Simulation summary

At the rev-vdW-DF2 level, SiMe3Cl adsorbed on W(110), with half a layer of O in threefold hollows (2×1) (coverage 0.88 per nm², intact) (remark: at best metastable, as a reacted form is lower in r2SCAN+rVV10) shows a shortest bond from adsorbate Cl to surface W of 2.91 Å.